First-principles data

lutetium bromide (R-3) by r2SCAN+rVV10 => in-plane (ab) electron effective mass 1.1 m0, effective electron mass in the c direction 23 m0
C8H11N3O6S (P-1) by r2SCAN+rVV10 => energy above the convex hull 138 meV per atom, atomization energy per atom 4.76 eV/atom, ρ 1.67 g/cm^3